Calculated properties

At the r²SCAN+rVV10 level, CoHgF5 (space group No. 2) shows a volume of 13 Å³/atom. According to PBE, CoWO2F4 (space group Cm) has a volume of 15 Å³/atom. According to PBE, AuPdMn (space group No. 107) has a volume of 16 Å³/atom. At the r2SCAN level, MnVB (space group No. 189) shows a volume of 9 Å³/atom.